DFT results

Q: What does r²SCAN+U give for Mo5O14 in P-1?
A: The energy above the ground-state hull is 6 meV/atom and the crystal density is 4.09 g/cc.